Computed values

When the reaction CH3CH2OH* → CH3CHOH* + H* on Ir(111) precovered with 11.6 F per nm² (1.03 nm² cell) is calculated with optB88-vdW//rev-vdW-DF2 (remark: the same calculation in rev-vdW-DF2 missed its lab check on clean surfaces' barriers; any barrier to entering the layer is left out), the energy of the transition state relative to the gas-phase reactant is -1.45 eV.
When a Zn atom (bonded to 5 O; 3.51 Å from the defect) at interstitial H (charge -1; as H on metal; nearest metals In at 1.9 Å, Zn at 1.9 Å, Zn at 3.0 Å, In at 3.1 Å and In at 3.3 Å) in amorphous phase of In-Ga-Zn-O with 5:1:6 cation stoichiometry is calculated with DFT (r2SCAN) (remark: such values missed their lab check; a learned potential made the glass; usually not the lowest form at this charge), the quadrupole coupling C_Q of ⁶⁷Zn is 23.2 MHz and the field-gradient asymmetry η is 0.85.
We ran DFT (LDA) on TiO₂ in the rutile structure with La on 2 of the Ti sites and 1 O site left vacant in 16 formula units (lowest in energy of the configurations sampled, zero-stress P1 structure, undistorted rutile axes a ≤ b, monodomain at 0 K with strain held fixed) (remark: the same calculation in r2SCAN+rVV10 missed its lab check; the rutile cell is partly reconstructed; the rutile cell can't hold a distortion that may lower it; the cell is polar, so this may be a frozen ferroelectric's response; undoped rutile TiO2 comes out much too soft) and found that its permittivity between fields of ±1 MV/cm (along c) is 107, its polarization induced by 1 MV/cm (along c, in the stiffer sense) is 7.74 μC/cm², its energy density stored at 1 MV/cm (along c, in the stiffer sense) is 3.74 J/cm³, its polarization induced by 1 MV/cm (along c, in the softer sense) is 10.96 μC/cm² and its energy density stored at 1 MV/cm (along c, in the softer sense) is 5.99 J/cm³.
When the reaction O-H* + MoCl5 → O-MoCl4* + HCl at a full inhibitor layer of methanesulfonic acid (bound by MeSO3H + OH* → CH3SO3* + H2O; 3.4 per nm²), less one molecule per cell, on OH-terminated amorphous SiO₂ (4.1 OH nm⁻²) (1.45 nm² periodic slab model) is calculated with HSE06-D3(BJ)//r2SCAN+rVV10 (remark: not checked against measurements; one patch of a glass that a learned potential made; the slab has a lower form), the reaction energy (from the separated reactants to the adsorbed products) is 0.60 eV.
When the removal of one surface atom as AlF(g) on aluminum (100) surface, bare before adsorption, with 0.8 × 10¹⁴ F atoms/cm² adsorbed (in-plane supercell area: 1.27 nm2) is calculated with r2SCAN+rVV10 (remark: not checked against measurements; an upper bound), the removal energy (at the easiest site found, with any ligands taken from the surface) is 2.45 eV.
We ran RPBE at r2SCAN's lattice on the hydrogen–sodium complex (Hᵢ–Na(Zn)) in cubic SZn (trigonal C_3v center, charge q = 0) and found that its bond length H-S (at the defect, 64-site cell, one k-point) is 1.357 Å and its mean distance from Na to 3 S neighbours (for the defect's Na, 64-site cell, one k-point) is 2.525 Å.
When one impact of a neutral 6.8 eV Xe atom on Pt(111) without adsorbates (incident angle 45° (0° = normal), undeflected path 0.89 Å from one Pt and 1.11 Å from a second, both in the top layer, sample at 0 K, depths referenced to the topmost host atom, negative outward) is calculated with r2SCAN molecular dynamics (remark: one trajectory, not a mean), the kinetic energy of the slab (at 118.7 fs) is 0.86 eV, the kinetic energy of the slab (at 141.7 fs) is 2.39 eV, the kinetic energy of the slab (at 200.7 fs) is 1.48 eV, the kinetic energy of the slab (at 229.4 fs) is 1.15 eV, the kinetic energy of the slab (at 258.1 fs) is 1.38 eV and the kinetic energy of the slab (at 315.9 fs) is 1.57 eV.
We ran DFT (LDA) on an α-In2Se3-type monolayer of In2S3 (at +4% biaxial strain, in a form with sixfold metals and the middle anion centred (AbCaB), on the polar form's lattice) (remark: not checked against measurements) and found that its energy relative to the polar form is 150.74 meV per 5-atom cell.
When the Ar + Bi system (two neutral atoms in free space) (lowest-lying electronic state obtained) is calculated with scalar-relativistic r2SCAN, the highest occupied orbital energy (2.2 Å apart) is -3.69 eV, the highest occupied orbital energy (2.4 Å apart) is -3.80 eV, the highest occupied orbital energy (2.6 Å apart) is -4.13 eV, the highest occupied orbital energy (2.8 Å apart) is -4.59 eV, the highest occupied orbital energy (3 Å apart) is -4.91 eV and the highest occupied orbital energy (3.25 Å apart) is -5.19 eV.
When a suspended (100)-oriented film, 2.96 nm in thickness, of cubic AlCo in Pm3̄m (conduction along [011] at 300 K, 21 layers of atoms, each face ending in aluminum) is calculated with DFT-PBEsol (remark: not checked against measurements), the ballistic conductance per width (Fermi level shifted by -0.2 eV) is 14.8 G₀/nm, the ballistic conductance per width (Fermi level shifted by -0.1 eV) is 16.3 G₀/nm, the ballistic conductance per width (Fermi level shifted by +0.1 eV) is 22.5 G₀/nm and the ballistic conductance per width (Fermi level shifted by +0.2 eV) is 32.1 G₀/nm.
We ran r2SCAN+rVV10 on a TiO₂/ZrO₂ superlattice (rutile phase, (110) stacking) (3/1 periodicity in cation planes, stress-free cell, space group Pm, ideal rutile frame with a ≤ b) (remark: this method missed its lab check; the rutile cell can't hold a distortion that may lower it; functionals give different space groups; the cell is polar, so this may be a frozen ferroelectric's response; undoped rutile TiO2 comes out much too soft) and found that its soft-mode frequency along a is 131 cm-1, its soft-mode frequency along b is 131 cm-1, its soft-mode frequency along c is 74 cm-1, its soft-mode share of the ionic permittivity along a is 0.66, its soft-mode share of the ionic permittivity along b is 0.66 and its soft-mode share of the ionic permittivity along c is 0.33.
When a free-standing (112) film of 8 cation layers cut from tetragonal (P42/nmc) HfO2 (indexed on a 3.6 × 3.6 × 5.2 Å cell, with 3 × (O added as a peroxide) on each face per 36 Å² cell) is calculated with LDA on r2SCAN+rVV10 geometries (remark: not checked against measurements; it may have no barrier to the lower form; only metastable), the surface energy (mean of both faces, relative to the crystal and free O2 at 0 K) is 1.84 J/m², the energy relative to the bulk monoclinic (P21/c) phase and free O2 at 0 K is 638.0 meV per cation, the energy change from the bare film (per O added as a peroxide, taking up O2, negative if favorable) is -0.051 eV and the magnitude of the difference between its faces' vacuum levels is 0.00 eV.
We ran ωB97M-V/SMD//B3LYP-D4 with no outer waters on aqueous-phase [Cu(CH₄N₂S)(H₂O)₅]2+ (octahedral, doublet, ligand bound by 1 S; ligand, in any protonation state: thiourea) (remark: a structure keeps a stray imaginary mode) and found that its HOMO energy is -9.454 eV, its LUMO energy (may be a diffuse state) is -1.356 eV, its continuum solvation energy is -836.0 kJ/mol and its dipole moment (about the center of mass) is 8.81 D.
When Sb adatom on freestanding 1H-MoS₂ (monolayer) with one Mo atom substituted by Re (adsorbed state, 81-atom supercell of the sheet) is calculated with r2SCAN+rVV10, the highest filled level relative to the vacuum (on the atom's side) is -4.96 eV and the lowest empty level relative to the vacuum (on the atom's side) is -4.48 eV.
When scission of SiCl₃N(CH₃)₂* into SiCl₂N(CH₃)₂* and Cl* on the (011) face of IrSi terminated by Si (axes b < a < c) is calculated with RPBE//rev-vdW-DF2, the energy of the transition state relative to the gas-phase reactant is 0.83 eV.
We ran DFT (r2SCAN) on SiGe (F-43m) with In on 3.12% of the Si sites (7.3×10²⁰ cm⁻³) (ordered alloy, periodic array of neutral dopants, at the undoped r2SCAN lattice) (remark: not checked against measurements) and found that its change from spin-orbit coupling in the Fermi level's depth in the band (undoped host with as many holes in rigid bands) is 0.055 eV.